Calculated properties

## monoclinic Pb2STe in C2/m
HSE06 results
calculated smallest valence-to-conduction band gap at the same k-point: 1.043 eV

## monoclinic Tl2ZrS3 in P21/m
GW (G₀W₀@r2SCAN) results
calculated width of the largest electronic gap close to EF: 1.535 eV
calculated HOMO-LUMO energy gap ΔEHL: 1.535 eV